Simulation summary

wurtzite magnesium telluride(11-20) surface in P6₃mc, hexagonal, 6.9 Å film | HSE06 | calculated min. direct gap 3.507 eV; vs experiment: bulk MgTe (β, wurtzite, P63mc): band gap = 3.49 eV (direct)
GaAlPSb(11-20) surface in P3m1, trigonal, 12.3 Å film | HSE06 | calculated min. direct gap 1.393 eV
ordered Si₀.₅Sn₀.₅(11-20) surface in P6₃mc, hexagonal, 6.3 Å film, hydrogen-capped | r²SCAN | calculated min. direct gap 2.583 eV
BeF2 in P6222, (10-11) surface, 10.0 Å film | HSE06 | calculated min. direct gap 8.443 eV